First-principles data

At the r2SCAN level, a Si dopant on a Hf site neighboring a H interstitial in monoclinic ordered Hf0.5Zr0.5O2 (space group #7) (ordered alloy) shows a complex binding energy (> 0 is attractive) for Si_{Hf}^{0} + H_{i}^{+1} -> (Si_{Hf}–H_{i})^{+1} of 0.73 eV and a complex binding energy (> 0 is attractive) for Si_{Hf}^{0} + H_{i}^{-1} -> (Si_{Hf}–H_{i})^{-1} of 1.50 eV. According to r2SCAN, Al on Y's site next to Ge on Y's site in cubic Y2O3 (space group Ia-3) (remark: some electrons of Al_Y–Ge_Y(-3) may be the host's own; some electrons of Ge_Y(-3) may be the host's own) has a complex binding energy (> 0 is attractive) for Al_{Y}^{0} + Ge_{Y}^{-3} -> (Al_{Y}–Ge_{Y})^{-3} of 0.54 eV. At the HSE06 level, a Mg dopant on a Si site neighboring a P dopant on a Si site in 4H-SiC shows a complex binding energy (> 0 is attractive) for Fermi energy at the valence band edge of -0.06 eV, a complex binding energy (> 0 is attractive) for Fermi energy at mid-gap of 1.00 eV, a complex binding energy (> 0 is attractive) for Fermi energy at the conduction band edge of 1.00 eV and a complex binding energy (> 0 is attractive) for neutral defects of 3.09 eV. According to PBE0, a Hf dopant on an In site neighboring a Mg dopant on an In site in bixbyite In2O3 has a complex binding energy (> 0 is attractive) for Hf_{In}^{+1} + Mg_{In}^{0} -> (Hf_{In}–Mg_{In})^{+1} of 0.13 eV and a complex binding energy (> 0 is attractive) for Hf_{In}^{+1} + Mg_{In}^{-1} -> (Hf_{In}–Mg_{In})^{0} of 0.48 eV. According to r2SCAN, Mg on Zn's site next to Sn on Ga's site in InGaZnO4 (space group P2/m) (an ordered alloy) has a complex binding energy (> 0 is attractive) for Mg_{Zn}^{0} + Sn_{Ga}^{+1} -> (Mg_{Zn}–Sn_{Ga})^{+1} of -0.01 eV. According to HSE06, Ga on Si's site next to interstitial Cu in diamond cubic Si (space group Fd-3m) has a complex binding energy (> 0 is attractive) for Fermi energy at the valence band edge of 0.57 eV, a complex binding energy (> 0 is attractive) for Fermi energy at mid-gap of 0.57 eV, a complex binding energy (> 0 is attractive) for Fermi energy at the conduction band edge of 0.46 eV and a complex binding energy (> 0 is attractive) for neutral defects of 1.61 eV. According to r2SCAN, a Mg dopant on a Hf site neighboring a Ti dopant on a Hf site in orthorhombic HfO2 (space group #29) (remark: the host may rearrange around Mg_Hf–Ti_Hf(0); the host may rearrange around Mg_Hf(0)) has a complex binding energy (> 0 is attractive) for Mg_{Hf}^{0} + Ti_{Hf}^{0} -> (Mg_{Hf}–Ti_{Hf})^{0} of 0.92 eV. At the r2SCAN level, a N dopant on an O site neighboring a Nb dopant on a Sn site in rutile SnO2 (remark: N_O–Nb_Sn(+6) may not be converged; the host may rearrange around N_O–Nb_Sn(+6); N_O(+5) can rearrange into a lower defect; N_O(+5) may not be converged; the host may rearrange around N_O(+5)) shows a complex binding energy (> 0 is attractive) for N_{O}^{+5} + Nb_{Sn}^{+1} -> (N_{O}–Nb_{Sn})^{+6} of -0.36 eV. According to HSE06, an Al dopant on a B site neighboring a vacancy on the B sublattice in h-BN (space group #194) (remark: Al_B–v_B(0) has rearranged away from the named sites; v_B can rearrange into a lower defect) has a complex binding energy (> 0 is attractive) for Al_{B}^{0} + V_{B}^{0} -> (Al_{B}–V_{B})^{0} of 2.75 eV. At the PBE0 level, a Si dopant on a Zr site neighboring a vacancy on the O sublattice in m-ZrO2 (remark: some electrons of Si_Zr(-2) may be the host's own) shows a complex binding energy (> 0 is attractive) for Si_{Zr}^{-2} + V_{O}^{0} -> (Si_{Zr}–V_{O})^{-2} of 0.76 eV. According to HSE06, a Ge dopant on a Si site neighboring a Sn dopant on a Si site in quartz (SiO2) (space group #154) has a complex binding energy (> 0 is attractive) for Fermi energy at the valence band edge of -0.02 eV, a complex binding energy (> 0 is attractive) for Fermi energy at mid-gap of -0.02 eV and a complex binding energy (> 0 is attractive) for neutral defects of -0.02 eV. At the r2SCAN level, a vacancy of O next to a vacancy of O in Si2N2O (space group Cmc21) (remark: v_O–v_O(+4) may not be converged) shows a complex binding energy (> 0 is attractive) for V_{O}^{+2} + V_{O}^{+2} -> (V_{O}–V_{O})^{+4} of -1.82 eV. At the HSE06 level, a Li dopant on a Ga site neighboring a Mg dopant on a Ga site in wurtzite GaN (space group #186) (remark: the host may rearrange around Li_Ga–Mg_Ga(0)) shows a complex binding energy (> 0 is attractive) for neutral defects of 0.86 eV. According to PBE0, a Mg dopant on a Si site neighboring a Mg dopant on a Si site in beta-Si3N4 has a complex binding energy (> 0 is attractive) for Mg_{Si}^{-1} + Mg_{Si}^{-1} -> (Mg_{Si}–Mg_{Si})^{-2} of 0.25 eV and a complex binding energy (> 0 is attractive) for Mg_{Si}^{-2} + Mg_{Si}^{-1} -> (Mg_{Si}–Mg_{Si})^{-3} of -0.65 eV. At the r2SCAN level, a Ga dopant on a Ti site neighboring a Ga dopant on a Ti site in rutile TiO2 (remark: sensitive to the host's soft mode; Ga_Ti–Ga_Ti can rearrange into a lower defect) shows a complex binding energy (> 0 is attractive) for Ga_{Ti}^{-1} + Ga_{Ti}^{-1} -> (Ga_{Ti}–Ga_{Ti})^{-2} of 0.14 eV. According to r2SCAN, Cd on Ga's site next to Cd on Ga's site in zinc-blende GaP (space group F-43m) has a complex binding energy (> 0 is attractive) for Cd_{Ga}^{-1} + Cd_{Ga}^{-1} -> (Cd_{Ga}–Cd_{Ga})^{-2} of -0.37 eV.